Simulation summary

We ran optB86b-vdW on a 2D slab of Bi2PoSe2 (R3m) (layer count 1) and found that its calculated VBM–CBM gap is 0.76 eV. We ran HSE on the Ga3N2P(11-20) surface (P3m1) (d_slab = 5.1 Å) and found that its calculated VBM–CBM gap is 1.68 eV. When the Fe-Pt-Ni compound Fe3PtNi2 (Cmmm) is calculated with GGA-PBEsol, the calculated VBM–CBM gap is 0.00 eV. We ran GGA-PBEsol on AgGaS2 (silver gallium sulfide) (P3m1) and found that its calculated VBM–CBM gap is 0.69 eV. In the lab, AgGaS2 (I-42d) shows a band gap of 2.73 eV (direct). We ran PBE0 on K2H2SSe (P-1) and found that its calculated VBM–CBM gap is 4.77 eV. We ran PBEsol+DMFT on the (11-20) surface plane of Fe-Co-Ni compound FeCo3Ni3 (R3m) (d_slab = 4.9 Å) and found that its calculated VBM–CBM gap is 0.00 eV. We ran r²SCAN on the (110) surface of SrSc4Zn5 (P4/mmm) (9.6 Å film) and found that its calculated VBM–CBM gap is 0.00 eV. We ran HSE on imiterite Ag2HgS2 and found that its calculated VBM–CBM gap is 1.48 eV. When CaMnSb2 (P4/nmm) is calculated with HISS (remark: not the ground state), the calculated VBM–CBM gap is 0.00 eV. We ran r2SCAN+SOC on the (110) surface plane of Au-Ag compound Au4Ag (C2/m) (d_slab = 6.9 Å) and found that its calculated VBM–CBM gap is 0.00 eV. We ran GGA-PBEsol on the ordered Hg0.2Zn0.8S0.6Te0.4(11-20) surface (R3m) (d_slab = 4.1 Å) and found that its calculated VBM–CBM gap is 2.19 eV. When a (10-10)-oriented film of Mg-Y-Ir-Au compound Mg3Y3Ir2Au (ca. 13 Å thick, in the ordered crystal's own setting, outermost Y sites occupied by La) is calculated with HSE, the calculated VBM–CBM gap is 0.00 eV.